1. reaction Ru(dmbd)(CO)3* → Ru(CH3C(CH2)C(CH2)CH2)(CO)3* + H* on Al-terminated RuAl(100) precovered with 4.3 C2H5 per nm², 1.61 nm² cell, dmbd: 2,3-dimethylbutadiene: RPBE//rev-vdW-DF2 (remark: the reactant is unbound in this method, so this means little) activation barrier from the adsorbed reactant 3.78 eV
2. reaction HF* → F* + H* on Si-terminated IrSi(011) (axes b < a < c) precovered with 10.2 F per nm², 1.57 nm² surface supercell: optB88-vdW//rev-vdW-DF2 (remark: the same calculation in rev-vdW-DF2 missed its lab check on clean surfaces' barriers; the surface itself rearranges; the layer rearranges into a lower form than its reference; an adsorbed state may be short-lived; the layer has a lower arrangement that the search missed; counts from the reactant's rearranged layer; the search may have missed a lower arrangement of the layer; may include a further rebuilding of the surface) activation barrier from the adsorbed reactant 0.86 eV
3. reaction Rh(acac)(cod)* → Rh(cyclo[CH2CH2CHCHCH2CHCHCH])(acac)* + H* on Rh(211) precovered with 5.6 Al per nm², 1.78 nm² cell, acac: acetylacetonate, cod: 1,5-cyclooctadiene: optB88-vdW//rev-vdW-DF2 (remark: the same calculation in rev-vdW-DF2 missed its lab check on clean surfaces' barriers; it may split as it lands) activation barrier from the adsorbed reactant 1.51 eV
4. the reaction MoO2I2* → MoO2I* + I* on Mo(321) precovered with 10.8 H per nm², 1.11 nm² cell: r2SCAN+rVV10//rev-vdW-DF2 (remark: the same calculation in rev-vdW-DF2 missed its lab check on clean surfaces' barriers; the layer rearranges into a higher form than its reference, and a lower one may exist; it may split as it lands) activation barrier from the adsorbed reactant 0.12 eV